| Formula | Symmetry | System | Method | Remark | Result |
|---|---|---|---|---|---|
| intermetallic NpAl₃ | Pm3̄m | neutral neptunium antisite on the aluminum site, 32-atom cell, Al-rich growth conditions | vdW-DF2 | doubtful: it includes the strain energy of another functional's geometry | defect formation energy 3.75 eV |
| MoSeTe₃V | C2/m | - | r2SCAN+rVV10 | doubtful: it includes the strain energy of another functional's geometry | energy of formation -0.39 eV/atom |